Q: What does r2SCAN+rVV10 give for the (11-1) surface of Rb2Pb2Te3 (C2/c)?
A: The specific surface energy is 0.3 J/m².

Task: estimate the DFT (LDA) result for the (20-1) surface of GaZr6N3 (P21/m).
Answer: specific surface energy 1.7 J/m²

Task: estimate the DFT (r2SCAN) result for the (113) BaAu₂Ga₂ surface (No. 62) (remark: perhaps lowered by a distortion).
Answer: specific surface energy 0.7 J/m²

Task: estimate the DFT (r2SCAN) result for the (10-12) Ti₃SiN₂ surface (No. 194).
Answer: specific surface energy 2.0 J/m²

Task: estimate the DFT (r2SCAN) result for the (411) facet of trimolybdenum heptaantimonide (Mo₃Sb₇) (No. 229).
Answer: specific surface energy 0.9 J/m²

Task: estimate the r2SCAN+U+rVV10 result for the (110) SrFe₂(P₂O₇)₂ surface (No. 2).
Answer: specific surface energy 1.2 J/m²

Q: What does DFT (r2SCAN) give for the (103) surface of PrNi2P2 (I4/mmm) (no spin)?
A: The specific surface energy is 0.9 J/m².

Task: estimate the DFT (r2SCAN) result for the (110) Zr₄Ni₂N surface (No. 227) (no spin).
Answer: specific surface energy 2.1 J/m²